Simulation summary

[r2SCAN] InZn3Ca4(100) surface (I4/mmm), 13.0 Å thin film: surface energy = 0.8 J/m^2
[HISS] SnPbSSe(10-10) surface (R-3m), 6.0 Å thin film (remark: doubtful: it includes the strain energy of another functional's geometry): surface energy = 0.3 J/m^2
[r2SCAN+D3(BJ)+SOC] BiKSTe(11-20) surface (R3m), 4.3 Å thin film (remark: doubtful: it includes the strain energy of another functional's geometry): surface energy = 0.3 J/m^2
[N12] Fe5Si(010) surface (Cmmm), 5.9 Å thin film (remark: doubtful: it includes the strain energy of another functional's geometry): surface energy = 3.0 J/m^2
[LDA] Ga3Co2Ti3(10-10) surface (P-62m), 17.1 Å thin film (remark: doubtful: it includes the strain energy of another functional's geometry): surface energy = 2.7 J/m^2
[MACE-MPA-0 (machine-learned potential)] ZnSb2(001) surface (P21/c), 8.6 Å thin film: surface energy = 0.4 J/m^2
[r2SCAN+SOC] LaRhPdSi2 (I-4m2), (100) surface, 8.3 Å film (remark: doubtful: it includes the strain energy of another functional's geometry): surface energy = 1.3 J/m^2
[PET-OMat-S (machine-learned potential)] TiAlNb2C4 (C2/m), (010) surface, 4.6 Å film: surface energy = 2.9 J/m^2
[PBEsol] ordered Sn0.75Ge0.25Se(110) surface (P2/c), 10.5 Å thin film: surface energy = 0.3 J/m^2
[HSE06] InPdCa4(001) surface (C2/c), 11.2 Å thin film (remark: doubtful: it includes the strain energy of another functional's geometry): surface energy = 0.6 J/m^2
[HSE06] Na2AgCl3 (Immm), (100) surface, 7.9 Å film: surface energy = 0.3 J/m^2
[HSE06] Tl2ZrSe3 (P21/m), (010) surface, 6.0 Å film: surface energy = 0.3 J/m^2
[r2SCAN] Co3Ta(100) surface (I4/mmm), 3.6 Å thin film (remark: doubtful): surface energy = 2.5 J/m^2
[PBEsol] GaAuSe2(101) surface (I-42m), 5.1 Å thin film: surface energy = 0.3 J/m^2
[r2SCAN+SOC] SnCuScS3(110) surface (Cmc21), 7.2 Å thin film (remark: doubtful: it includes the strain energy of another functional's geometry): surface energy = 0.4 J/m^2
[PBEsol] InZnLa2(110) surface (P4/mmm), 13.3 Å thin film: surface energy = 0.9 J/m^2
[PET-OMat-S (machine-learned potential)] Hf2Ni3CuAl2 (P3m1), (11-20) surface, 8.2 Å film: surface energy = 2.0 J/m^2
[r2SCAN] Sc3Y4(100) surface (I4/mmm), 8.5 Å thin film (remark: doubtful: it includes the strain energy of another functional's geometry): surface energy = 1.1 J/m^2
[r2SCAN] Ta2Mg2O7(010) surface (P-1), 5.1 Å thin film: surface energy = 0.9 J/m^2
[LDA] Au3Sc(100) surface (Pmmn), 4.8 Å thin film (remark: doubtful: it includes the strain energy of another functional's geometry): surface energy = 1.3 J/m^2
[PBEsol] YS2(001) surface (P21/c), 11.6 Å thin film: surface energy = 0.9 J/m^2
[r2SCAN] Sn2BaTe3(110) surface (Pmc21), 8.2 Å thin film: surface energy = 0.3 J/m^2
[HISS+SOC] Al2Ta3(100) surface (P4/mbm), 13.8 Å thin film (remark: doubtful: it includes the strain energy of another functional's geometry): surface energy = 3.2 J/m^2
[PET-OMat-S (machine-learned potential)] Co2Fe(110) surface (C2/m), 3.4 Å thin film: surface energy = 2.4 J/m^2